- orthorhombic FeGa2O4 (space group Imma, No. 74): r2SCAN+U (remark: without scattering by spins) BTE-calculated LTC along the a axis at 300 K using r2SCAN+U 21.11 W/(m·K), b-axis lattice thermal conductivity κl at T = 300 K from Boltzmann transport theory at the r²SCAN+U level 22.22 W/(m·K), κL along c at 300 K (r2SCAN+U, phonon BTE) 21.17 W/(m·K), phonon thermal conductivity κph in the direction where it is highest, from the Boltzmann equation with r2SCAN+U at 300 K 22.22 W/(m·K), average lattice thermal conductivity of the isotopically pure crystal at 300 K (BTE, r2SCAN+U) 21.67 W/(m·K)